DFT results

isolated Mo adatom on Al(111) at an A step (square microfacet); RPBE (remark: the adatom is metastable, as it's lower once it enters or rearranges the surface); ΔE(terrace → step foot) -1.461 eV